First-principles data

| formula | system | theory | remark | C_Q (e²qQ/h) of ⁶⁷Zn [MHz] | asymmetry η_Q of the quadrupole coupling tensor |
|---|---|---|---|---|---|
| low-density amorphous InGaZnO4 (5.53 g/cm³) | Zn atom (with a share of the trapped electrons; neighbours O at 1.91 and 2.03 Å; nearest metal Ga at 2.50 Å; 1.75 Å from the defect) at an O vacancy (charge 0; the missing O was bonded to 1 Ga and 3 Zn; nearest metals Zn at 1.7 Å, Ga at 1.8 Å, Zn at 2.2 Å, Zn at 3.3 Å and Zn at 3.5 Å) | HSE06 on r2SCAN geometries | such values missed their lab check; a learned potential made the glass | 39.4 | 0.66 |